Simulation summary

According to hybrid DFT (HSE06), ordered In0.5Al1.5Se3 [#7] has a calculated min. direct gap of 2.37 eV.